isolated Ir adatom at the A-type step (square microfacet) of Co(0001) by transition-state theory on r2SCAN+rVV10 with RPBE's prefactor (remark: this method missed its lab check on barriers; only a scale, as the barrier is under 3 kT) -> rate per path of hopping on the terrace (25 °C) 4.7e+11 s⁻¹, rate per path of hopping on the terrace (100 °C) 6.1e+11 s⁻¹, rate per path of hopping on the terrace (250 °C) 8.3e+11 s⁻¹, rate per path of hopping on the terrace (400 °C) 9.9e+11 s⁻¹
isolated Co adatom at the A-type step (square microfacet) of Al(111) by transition-state theory on r2SCAN+rVV10 (remark: this method missed its lab check on barriers; the adatom is metastable, as it's lower once it enters or rearranges the surface) -> rate per path of hopping on the terrace (25 °C) 1.9e+10 s⁻¹, rate per path of hopping on the terrace (100 °C) 5.3e+10 s⁻¹
one adsorbed ruthenium atom at a step with a triangular microfacet (B type) on the (111) surface of iridium by transition-state theory on RPBE with r2SCAN+rVV10's prefactor (remark: the same calculation in r2SCAN+rVV10 missed its lab check on barriers; functionals disagree on its spin) -> rate per path of hopping on the terrace (25 °C) 4.5e+07 s⁻¹, rate per path of hopping on the terrace (100 °C) 3.9e+08 s⁻¹, rate per path of hopping on the terrace (250 °C) 4.7e+09 s⁻¹, rate per path of hopping on the terrace (400 °C) 1.9e+10 s⁻¹
Ag adatom at a close-packed Mo(110) step by transition-state theory on PBEsol with r2SCAN+rVV10's prefactor (remark: the same calculation in r2SCAN+rVV10 missed its lab check on barriers) -> rate per path of hopping on the terrace (25 °C) 6e+08 s⁻¹, rate per path of hopping on the terrace (100 °C) 2.5e+09 s⁻¹, rate per path of hopping on the terrace (250 °C) 1.2e+10 s⁻¹, rate per path of hopping on the terrace (400 °C) 2.9e+10 s⁻¹